When the reaction Si-C + H2O → Si-OH + H-C of one molecule with one Si-C bond in a-SiOCN containing 11 at.% H (Si$_{40}$O$_{40}$N$_{18}$C$_{10}$H$_{14}$ cell) (one bond chosen for a low TS, 1.98 Å long, coordination 3 O + 1 C at the attacked Si and 2 H + 2 Si at the leaving C, angles to the bond at that C 101°, 102°, 140°) is calculated with rev-vdW-DF2 on r2SCAN+rVV10 geometries (remark: barely checked against measurements; the glass is a bond-switching model; probably about 0.2 eV too low, to judge by coupled cluster on molecules), the reaction barrier measured from the free molecule and the empty glass is 0.91 eV and the barrier to reaction from the molecule's energetically most favourable state beside the bond is 0.65 eV. We ran optB88-vdW//r2SCAN+rVV10 on the reaction [C2H3O2]* + Mo(PhEt)2 → [C2H3O2]Mo(PhEt)* + PhEt (Mo(PhEt)2 = bis(ethylbenzene)molybdenum) at a full inhibitor layer of acetic acid (bound by AcOH + NH2* → C2H3O2* + NH3; 4.3 per nm²), less one molecule per cell, on non-crystalline Si$_3$N$_4$ with 4.3 surface NH$_2$ and 4.3 surface NH per square nanometer (A = 1.16 nm² per cell) (remark: not checked against measurements; from a constrained structure, not a true saddle; its edge-sharing tetrahedra may be unusually reactive; one patch of a glass that a learned potential made; the constraint may raise the top; the slab has a lower form) and found that its apparent barrier (transition state vs. separated reactants) is 0.42 eV and its E$_a$ from the adsorbed state is 1.76 eV. When the reaction O-H* + TaCl5 → O-TaCl4* + HCl at a full inhibitor layer of (dimethylamino)trimethylsilane (bound by SiMe3(NMe2) + H* → SiC3H9* + C2H7N; 0.7 per nm²) on methylated amorphous SiO$_2$ with 2.8 Si-CH$_3$/nm² and 1.4 OH/nm² (model of SiOCH) (A = 1.45 nm² per cell) is calculated with HSE06-D3(BJ)//r2SCAN+rVV10 (remark: not checked against measurements; one patch of a glass that a learned potential made; the slab may have a lower form), the apparent barrier (transition state vs. separated reactants) is 1.46 eV, the E$_a$ from the adsorbed state is 2.19 eV, the change in transition-state energy due to the inhibitor (inhibited − uninhibited, most favorable site on each) is 1.89 eV, the reaction energy to the adsorbed products, relative to the separated reactants is -0.35 eV and the overall reaction energy, separated reactants to separated products is -0.06 eV. We ran r2SCAN+rVV10 on the reaction Hf(NMe2)4 → C8H23HfN4* + H* (by C-H scission; Hf(NMe2)4 = tetrakis(dimethylamido)hafnium) at a full inhibitor layer of 1,2,4-triazole (bound by triazole → C2H3N3*; 3.8 per nm²) on Ru (0001), bare (A = 1.57 nm² per cell) (remark: not checked against measurements) and found that its apparent barrier (transition state vs. separated reactants) is -0.61 eV, its E$_a$ from the adsorbed state is 0.33 eV, its change in transition-state energy due to the inhibitor (inhibited − uninhibited, most favorable site on each) is 2.96 eV and its reaction energy to the adsorbed products, relative to the separated reactants is -0.82 eV. When the reaction Mo(PhEt)2 → C16H19Mo* + H* (by C-H scission, with the H going to the surface's N; Mo(PhEt)2 = bis(ethylbenzene)molybdenum) on TiN(100) (clean surface) (A = 1.16 nm² per cell) is calculated with RPBE//r2SCAN+rVV10 (remark: r2SCAN+rVV10 missed its lab check on barriers; a structure isn't fully relaxed; crowded by its periodic images), the apparent barrier (transition state vs. separated reactants) is 2.04 eV. When the reaction O-H* + Ru(PhEt)(Et-chd) → O-Ru(Et-chd)(PhEt·H)* (Ru(PhEt)(Et-chd) = (1-ethyl-1,4-cyclohexadiene)(ethylbenzene)ruthenium) on a-TiO$_2$ slab with 4.1 surface OH per nm² (A = 1.46 nm² per cell) is calculated with HSE06-D3(BJ)//r2SCAN+rVV10 (remark: r2SCAN+rVV10 missed its lab check on barriers; a higher saddle may lie on the way; a lower path may exist; one patch of a glass that a learned potential made; the saddle covers only part of the step), the apparent barrier (transition state vs. separated reactants) is -0.28 eV. When the reaction [C5H7O2]* + HfCp2Cl2 → Cl* + [C5H7O2]Hf(C5H5)2Cl* (HfCp2Cl2 = dichlorobis(cyclopentadienyl)hafnium) at a full inhibitor layer of acetylacetone (enol) (bound by Hacac + OH* → C5H7O2* + H2O; 3.3 per nm²), less one molecule per cell, on a-HfO$_2$ slab with 6.7 surface OH per nm² (A = 1.19 nm² per cell) is calculated with HSE06-D3(BJ)//r2SCAN+rVV10 (remark: not checked against measurements; one patch of a glass that a learned potential made), the apparent barrier (transition state vs. separated reactants) is 0.32 eV, the E$_a$ from the adsorbed state is 1.08 eV and the reaction energy to the adsorbed products, relative to the separated reactants is -0.17 eV. When the reaction Mo(CO)6 → Mo(CO)5* + CO at a full inhibitor layer of trichloro(propyl)silane (bound by Si(nPr)Cl3 + H* → SiC3H7Cl2* + HCl; 2.7 per nm²), less one molecule per cell, on amorphous Al2O3 with 7.2 OH per nm² (1.11 nm² cell) is calculated with HSE06-D3(BJ)//r2SCAN+rVV10 (remark: not checked against measurements; an unconfirmed saddle; one patch of a glass that a learned potential made; the slab has a lower form), the apparent barrier (transition state vs. separated reactants) is 0.62 eV and the E$_a$ from the adsorbed state is 1.55 eV. We ran rev-vdW-DF2//r2SCAN+rVV10 on the reaction Ru(EtCp)2 → C14H17Ru* + H* (by C-H scission; Ru(EtCp)2 = bis(ethylcyclopentadienyl)ruthenium) at a full inhibitor layer of 1-hexyne (bound by BuCCH → C6H9* + ½ H2; 6.1 per nm²) on Cu (111), bare (A = 1.48 nm² per cell) (remark: not checked against measurements; a surface atom is drawn up, over an unknown barrier; from a constrained structure, not a true saddle) and found that its apparent barrier (transition state vs. separated reactants) is 4.15 eV, its E$_a$ from the adsorbed state is 4.51 eV and its change in transition-state energy due to the inhibitor (inhibited − uninhibited, most favorable site on each) is 3.81 eV. We ran r2SCAN+rVV10 on the etch step (*Si)SiCl3 + Cl(g) → *Si• + SiCl4(g) (Cl• breaking the last Si-Si back bond) on Si(111), with one H on each top Si atom (1.15 nm² cell) (remark: this method missed its lab check on barriers; a barrierless path may exist; a lower path may exist; semilocal DFT tends to lower or remove radicals' barriers; the saddle covers only part of the step; the saddle may be that of another motion; without the halogen atom's spin-orbit coupling) and found that its energy of the transition state relative to the isolated reactants is -0.32 eV. When the reaction AsH3(g) → AsH2* + H* (dissociative adsorption) at the two atoms of one dimer (bare Si and bare Si) on clean Si(001)-2×1, with one Sn atom in the nearest like top site that isn't bonded to the site (2.36 nm² cell) is calculated with HSE06-D3(BJ)//r2SCAN+rVV10 (remark: r2SCAN+rVV10 missed its lab check on barriers), the apparent activation energy (TS relative to the separated reactants) is -0.51 eV and the reverse barrier is 2.05 eV. When the reaction O-H* + MoO2Cl2 → O-MoO2Cl* + HCl at a full inhibitor layer of (dimethylamino)trimethylsilane (bound by SiMe3(NMe2) + H* → SiC3H9* + C2H7N; 2.5 per nm²) on amorphous Si2N2O with 1.7 NH2, 3.4 OH and 3.4 NH per nm² (1.18 nm² cell) is calculated with optB88-vdW//r2SCAN+rVV10 (remark: not checked against measurements; its edge-sharing tetrahedra may be unusually reactive; one patch of a glass that a learned potential made; the slab has a lower form), the apparent barrier (transition state vs. separated reactants) is 0.91 eV, the E$_a$ from the adsorbed state is 1.46 eV, the reaction energy to the adsorbed products, relative to the separated reactants is 0.79 eV and the overall reaction energy, separated reactants to separated products is 0.47 eV. When the reaction Si-O + NH3 → Si-NH2 + H-O of one molecule with one Si-O bond in porous organosilicate glass (SiCOH) with two methyl groups to three Si (modelled as Si27C18O45H54) (at one 1.63 Å bond picked as typical, with the attacked Si bonded to 4 O, and the leaving O to 2 Si at an angle of 137° to the bond) is calculated with PBE0-D3(BJ) on r2SCAN+rVV10 geometries (remark: barely checked against measurements; the glass is a bond-switching model; probably about 0.2 eV too low, to judge by coupled cluster on molecules), the reaction barrier measured from the free molecule and the empty glass is 1.63 eV and the barrier to reaction from the molecule's energetically most favourable state beside the bond is 1.41 eV. We ran rev-vdW-DF2 on r2SCAN+rVV10 geometries on the reaction Al-N + H2 → Al-H + H-N of one molecule with one Al-N bond in a-AlN (one 1.79 Å bond screened for low product energy, nearest neighbours 4 N for the attacked Al and 3 Al for the leaving N, whose remaining bonds lie 107° and 136° from this one) (remark: barely checked against measurements; a learned potential made the glass; probably about 0.2 eV too low, to judge by coupled cluster on molecules; the search is unsure in glasses with a metal; the attacked bond doesn't fully break) and found that its reaction barrier measured from the free molecule and the empty glass is 1.77 eV and its barrier to reaction from the molecule's energetically most favourable state beside the bond is 0.54 eV. We ran rev-vdW-DF2//r2SCAN+rVV10 on the reaction Hf(NMe2)4 → Hf(NMe2)3* + NMe2* (Hf(NMe2)4 = tetrakis(dimethylamido)hafnium) at a full inhibitor layer of benzaldehyde (bound by benzaldehyde → C7H5O* + ½ H2; 2.0 per nm²) on W (110), bare (A = 1.48 nm² per cell) (remark: not checked against measurements; from a constrained structure, not a true saddle; the inhibitors move aside, over an unknown barrier) and found that its apparent barrier (transition state vs. separated reactants) is 0.32 eV, its E$_a$ from the adsorbed state is 1.00 eV and its change in transition-state energy due to the inhibitor (inhibited − uninhibited, most favorable site on each) is 3.32 eV. When the reaction PH3(g) → PH2* + H* (dissociative adsorption) at the two atoms of one dimer (bare Ge and bare Ge) on 2×1-reconstructed clean Si(001) (A = 2.36 nm² per surface cell) is calculated with r2SCAN+rVV10 (remark: this method missed its lab check on barriers), the apparent activation energy (TS relative to the separated reactants) is -0.24 eV and the reverse barrier is 1.42 eV.